Simulation summary

| Crystal | Symmetry | Case | Functional | Result |
|---|---|---|---|---|
| Mg5ZnS6 | C2/m | -1% [100] uniaxial strain | r2SCAN meta-GGA | maximum first-shell S–neighbour separation r_max 2.604 Å; average transverse strain 0.211 % |
| WTi3S3Se5 | Pm | +0.75% isotropic strain within the (001) plane | PBE+D3(BJ) | maximum first-shell S–neighbour separation r_max 2.463 Å; ε_zz (z normal to the (001) plane) -0.429 % |
| MoSSe | Cm | +1.5% isotropic strain within the (100) plane | PBE+D3(BJ) | maximum first-shell S–neighbour separation r_max 2.423 Å; ε_zz (z normal to the (100) plane) -0.562 % |
| LiCrS2 | C2/m | +1.6% isotropic strain within the (001) plane | DFT (PBEsol) | maximum first-shell S–neighbour separation r_max 2.586 Å; ε_zz (z normal to the (001) plane) -0.944 % |
| Zn4Se2STe | Pm | -0.75% isotropic strain within the (010) plane | DFT (PBEsol) | maximum first-shell S–neighbour separation r_max 2.380 Å; ε_zz (z normal to the (010) plane) 0.575 % |
| FeZnSSe | Cm | +2.4% isotropic strain within the (001) plane | DFT (PBE) | maximum first-shell S–neighbour separation r_max 2.388 Å; ε_zz (z normal to the (001) plane) -1.591 % |
| AuSbS2 | C2/m | 1 GPa | DFT (PBE) | maximum first-shell S–neighbour separation r_max 2.796 Å; relative volume change -2.187 % |
| NbW3S8 | Pmm2 | - | PBE+D3(BJ) | maximum first-shell S–neighbour separation r_max 2.451 Å |